First-principles data

Crystal	Space group	Theory	Result
MnTi2PbO6 (manganese titanium lead oxide)	R3, rhombohedral	r2SCAN	net magnetization 0.50 μ_B/atom
HfY2SiO7	Cm, monoclinic	r2SCAN+rVV10	V/N 14.4 A^3/atom
ordered GeS1.25Se0.75	Pm, monoclinic	PBE+D3(BJ)	V/N 20.5 A^3/atom
ordered Sc2Se0.5Te2.5	Cm, monoclinic	rev-vdW-DF2	density ρ 5.285 g/cm^3; average nearest-neighbor distance ⟨dNN⟩ 2.799 Å; unit-cell parameter a 14.76 Å; cell length b 3.858 Å; unit-cell edge length c 9.982 Å; lattice angle β of the conventional cell 97.58 degrees